LAK on r2SCAN geometries gives an O atom (neighbours Ga at 1.84 Å (which has 5 O), Ga at 1.90 Å (3 O), Ga at 2.04 Å (5 O); 3.22 Å from the defect) at an O vacancy holding one H (charge 0; as H on metal; the missing O was bonded to 3 Ga; nearest metals Ga at 1.9 Å, Ga at 2.1 Å, Ga at 2.3 Å, Ga at 3.1 Å and Ga at 3.1 Å) in amorphous Ga2O3 (a-Ga2O3) (remark: a learned potential made the glass; this form is never the stable one in HSE06) a s contribution to the local spin moment in the PAW sphere of 0.014 electrons and a np↑ − np↓ within the atomic PAW sphere of 0.067 electrons.
rev-vdW-DF2 with HSE06 band edges predicts that an As substitutional on Al in GaAl3P4 (P-43m, no. 215) (ordered compound, μi set to the pure elements) (remark: not checked against measurements) has an energy of defect formation with the Fermi level at the gap centre of 2.76 eV and a thermodynamically stable charge state at EF = E_VBM + Eg/2 of 1 e.
HSE06 on r2SCAN geometries gives a Ga atom (bonded to 5 O; 2.59 Å from the defect) at an O vacancy holding two H (charge +2; as one H on metal and a hydroxyl; the missing O was bonded to 3 Ga and 1 Zn; nearest metals Ga at 1.8 Å, Ga at 2.0 Å, Ga at 2.4 Å, Zn at 2.7 Å and Ga at 3.5 Å) in amorphous In-Ga-Zn oxide (In:Ga:Zn = 1:4:1) (remark: such values missed their lab check; a learned potential made the glass; the sign means little, as η is near 1) a ⁷¹Ga quadrupole coupling constant (C_Q) of -14.2 MHz.
DFT (r2SCAN) gives a Zn atom (bonded to 4 O; to 5 O without the defect; 2.41 Å from the defect) at an O vacancy holding one H (charge +1; as H on metal; the missing O was bonded to 1 In and 2 Zn; nearest metals Zn at 1.9 Å, In at 1.9 Å, Zn at 2.4 Å, In at 3.4 Å and In at 3.5 Å) in In-Zn-O in the amorphous phase (In:Zn at. ratio 2:1) (remark: such values missed their lab check; a learned potential made the glass; the sign means little, as η is near 1) a ⁶⁷Zn NQCC (C_Q) of 24.9 MHz and an electric field gradient asymmetry parameter of 0.98.